Calculated properties

Within binary-encounter-Bethe (BEB) theory on G0W0 levels//ωB97X-D3(BJ), gaseous SiMe2(SiH3) (name: dimethyl(silyl)silicon) (remark: not checked against measurements) is found to have an ionization rate constant Kiz for Maxwellian electrons at Te = 2 eV of 7e-16 m³/s, an ionization rate constant Kiz for Maxwellian electrons at Te = 3 eV of 4.6e-15 m³/s, an ionization rate constant Kiz for Maxwellian electrons at Te = 5 eV of 2.6e-14 m³/s and an ionization rate constant Kiz for Maxwellian electrons at Te = 10 eV of 1.2e-13 m³/s. the F_O defect in a-Ga-Zn-O (Ga/Zn = 5/1) (at an O site originally bonded to Ga at 1.81 Å, Ga at 1.92 Å, Zn at 2.02 Å, Fermi level at the conduction band minimum, against ½F2 and ½O2) was studied in hybrid DFT (HSE06) (remark: a learned potential made the glass; not checked against measurements; one site in one model), where its E_f (q = +1) equals -0.35 eV. Within DFT (r2SCAN), an O atom (bonded to 2 In and 1 Zn at 1.98 to 2.11 Å) in amorphous InZnO_x (In/Zn = 1/1) (defect-free, quenched sample 7) (remark: such values missed their lab check; a learned potential made the glass) is found to have a ¹⁷O NMR quadrupolar coupling parameter C_Q of 5.23 MHz and a quadrupole asymmetry parameter η of 0.22. P on In's site next to Si on In's site in zinc-blende InP (space group F-43m) (in its lowest form at each charge) was studied in hybrid DFT (HSE06), where its transition level ε(2+/+) measured from the VBM equals 0.47 eV, its pressure coefficient of ε(+2/+1) − EV equals -6 meV/GPa and its pressure derivative of the (+2/+1) level depth below the conduction-band minimum equals 95 meV/GPa. Within PBEsol on rescaled r²SCAN geometries, an additional Cl atom in a-Ti35Al15N50 (in one cell, at the highest saddle of the easiest endless path, with nearby atoms Al 2.14, Ti 2.32, Ti 2.36, Ti 2.63 Å away, without zero-point energy) (remark: not checked against measurements; the glass itself settled at a site, which makes this unsure; the glass itself settled at a saddle, which makes this unsure; a cell of the glass isn't fully settled; the settled glass's own saddles weren't calculated, which makes the barrier unsure; a most stable site has a host atom moved to another place, and a lower one may have been missed; one hop may have a higher saddle; an unconverged hop may be higher; for H in metallic glasses such barriers are mostly above the measured ones; a learned potential made the glass) is found to have an Ea,diff of 3.91 eV. the reaction Rh(CH2CHCHCH2)(Cp)* + O* → Rh(cyclo[CCHCHCHCH])(CH2CHCHCH2)* + OH* on Rh(111) precovered with 10.2 O per nm² (1.57 nm² cell) was studied in r²SCAN+rVV10//rev-vdW-DF2 (remark: the same calculation in rev-vdW-DF2 missed its lab check on clean surfaces' barriers; an adsorbate's ring lies on the surface, and has nearly left its metal; the barrier may be too high, as the path starts above the reactants' lowest state; the slab's lower magnetic state isn't used), where its activation energy relative to the separately adsorbed reactants equals 2.20 eV. One Kr atom in amorphous MgSiO3 (at one cell's bottleneck, in a ring of 2 Mg, 3 Si and 5 O atoms, centred 1.69 Å from the nearest atom of the undisturbed glass, closest contact Kr to O 2.57 Å) was studied in r²SCAN+rVV10 (remark: not checked against measurements; a learned potential made the glass; bonds of the glass change; counted from a lower form of the glass), where its energy barrier for permeation from the gas phase to the highest saddle point on the most favourable path through the glass equals 4.12 eV, its migration energy Em (deepest site to the peak of the lowest-barrier path across the glass) equals 4.10 eV and its ZPE correction to the permeation barrier equals 0.03 eV. an O vacancy with added 2 H near the interface of amorphous Al2O3 on monolayer WSe2 (1.7 Å into the amorphous Al2O3 from interface 1) was studied in HISS (remark: one site in one model; one charge is only metastable; the passivant doesn't stay bonded at the defect; a nearby site is lower; a lower state of another sort isn't counted; includes a wider rearrangement of the stack; an unsure charge correction; the same calculation in HSE06 missed its lab check), where its +4/+2 transition energy above the valence-band top of single-layer WSe2 equals -0.16 eV.